First-principles data

We ran harmonic transition-state theory on RPBE//rev-vdW-DF2 on the reaction Mo((CH3)3CN)2(N(CH3)2)2* → Mo(CH3C(CH2)(CH3)N)((CH3)3CN)(N(CH3)2)2* + H* on Mo(110) precovered with 9.1 O per nm² (lateral cell area: 1.75 nm²) (remark: the layer rearranges into a higher form than its reference, and a lower one may exist; may be too fast, as any rise to the separated fragments isn't counted; the reactant is unbound in this method, so this means little) and found that its log10(k$_{1}$/s⁻¹), forward step, T = 200 °C is -1.4, its log10(k$_{1}$/s⁻¹), forward step, T = 300 °C is 1.1 and its log10(k$_{1}$/s⁻¹), forward step, T = 400 °C is 2.9.

When the reaction Ru(CH2CHCH2)2* → Ru(CH2CHCH2)(CH2CCH2)* + H* on Ru(0001) is calculated with harmonic transition-state theory on RPBE//rev-vdW-DF2 (remark: the barrier may be far too high, as the path may not begin at the reactant's lowest pose), the log10(k$_{1}$/s⁻¹), forward step, T = 200 °C is 9.4, the log10(k$_{1}$/s⁻¹), forward step, T = 300 °C is 10.1, the log10(k$_{1}$/s⁻¹), forward step, T = 400 °C is 10.6 and the log10 of the reverse rate constant in s⁻¹ at 300 °C, per site at unit coverages is 6.4.

We ran harmonic transition-state theory on RPBE//rev-vdW-DF2 on the reaction Rh(Cp)* → Rh* + (Cp)* on Rh(111) (remark: DFT didn't follow the whole path) and found that its log10(k$_{1}$/s⁻¹), forward step, T = 200 °C is -1.6, its log10(k$_{1}$/s⁻¹), forward step, T = 300 °C is 0.7, its log10(k$_{1}$/s⁻¹), forward step, T = 400 °C is 2.3 and its log10 of the reverse rate constant in s⁻¹ at 300 °C, per site at unit coverages is 7.6.

When decomposition of adsorbed CCHCHCHCCC to adsorbed CCHCHCHC and adsorbed C2 on Al/Ni-terminated NiAl(110) is calculated with harmonic transition-state theory on rev-vdW-DF2 (remark: this method missed its lab check on barriers), the log10(k$_{1}$/s⁻¹), forward step, T = 200 °C is 2.8, the log10(k$_{1}$/s⁻¹), forward step, T = 300 °C is 4.6, the log10(k$_{1}$/s⁻¹), forward step, T = 400 °C is 5.9 and the log10 of the reverse rate constant in s⁻¹ at 300 °C, per site at unit coverages is 3.2.

When the reaction Ir(CH2CHCHCH2)(Cp)* + O* → Ir(Cp)* + CH2CHCH(CH2)O* on Ir(111) is calculated with harmonic transition-state theory on RPBE//rev-vdW-DF2 (remark: the path may rise further; only an estimate, as no saddle converged), the log₁₀(k$_{1}$/s⁻¹), forward step, per site with θ = 1 for each adsorbed reactant, T = 200 °C is 3.3, the log₁₀(k$_{1}$/s⁻¹), forward step, per site with θ = 1 for each adsorbed reactant, T = 300 °C is 5.0, the log₁₀(k$_{1}$/s⁻¹), forward step, per site with θ = 1 for each adsorbed reactant, T = 400 °C is 6.2 and the log10 of the reverse rate constant in s⁻¹ at 300 °C, per site at unit coverages is -12.7.